According to HSE06 hybrid DFT, NNb [P-62m, hexagonal] has a highest zone-centre vibration of the computed cell of 683.3 cm⁻¹.
At the DFT (PBEsol) level, pyrite-type PdN2 [Pa-3] shows a computed band gap of 0.0 eV.
According to DFT (PBEsol), CsF₄MgTl [I4mm, tetragonal] has a bulk modulus of 34 GPa.
At the r2SCAN meta-GGA level, ordered Ga₀.₇₅Al₀.₂₅P₀.₅As₀.₅ [R3m, rhombohedral] (+3% biaxial strain in the (11-20) plane, other dimensions held) shows an energy relative to the unstrained cell of 22.48 meV/atom and a mean in-plane stress, positive in tension of 5.221 GPa.
According to HSE06 hybrid DFT, Ag₂InZn [Cmmm, orthorhombic] (remark: without LO-TO splitting) has a top optical phonon of 163 cm⁻¹.
At the DFT (PBEsol) level, perovskite YGaO3 [Pnma] shows a static permittivity of 20.
According to r2SCAN meta-GGA, ZnCdSSe [Cm] (at 1 GPa) has a static permittivity of 9.
At the vdW-DF-C09 level, In3GaP3Sb [Pmm2] shows a computed band gap of 0.0 eV.
At the HSE06 hybrid DFT level, Au₂Si₂Y [I4/mmm, tetragonal] shows an energy of formation of -0.6 eV per atom.
At the PET-MAD-S 1.6 (machine-learned potential) level, Ta₄TiW [P4/mmm, tetragonal] shows an elastic constant C44 of 57.90 GPa, a Poisson's ratio (Hill average) of 0.387, a longitudinal speed of sound in a polycrystal of 3.557 km/s, a transverse speed of sound in a polycrystal of 1.526 km/s and an elastic Debye temperature of 197.8 K.
According to r2SCAN meta-GGA, EuZn [P4/mmm] has a net moment of 0.0 μB per atom.
At the r2SCAN+D3(BJ)+SOC level, AlNbO₆Sr₂ [Fm-3m, cubic] (+4.5% uniaxial strain along [111]) shows a computed band gap of 3.3 eV.
At the PET-OMAD-S (machine-learned potential) level, ordered InP₀.₄As₀.₄Sb₀.₂ [Imm2, orthorhombic] shows a shear modulus (Hill average) of 24.61 GPa, a Young's modulus (Hill average) of 64.16 GPa, a Poisson's ratio (Hill average) of 0.304, a Vickers hardness (empirical estimate) of 3.716 GPa, a longitudinal speed of sound in a polycrystal of 4.043 km/s and a transverse speed of sound in a polycrystal of 2.147 km/s.
At the DFT (PBEsol) level, AlGa₄N₆Y [P3m1, trigonal] (remark: doubtful: the cell is unstable against strain in DFT) shows an elastic constant C11 of 291.1 GPa, an elastic constant C12 of 106.0 GPa, an elastic constant C13 of 92.95 GPa, an elastic constant C33 of 340.5 GPa and an elastic constant C44 of -69.30 GPa.
According to DFT-LDA, ordered ZnGa₀.₅Al₀.₅ [C2/m, monoclinic] (remark: without LO-TO splitting) has a top optical phonon of 276 cm⁻¹.
At the r2SCAN meta-GGA level, In3Ga2As4Sb [R3m] (+2% biaxial strain in the (0001) plane, other dimensions held) shows an energy relative to the unstrained cell of 8.909 meV/atom and a mean in-plane stress, positive in tension of 2.478 GPa.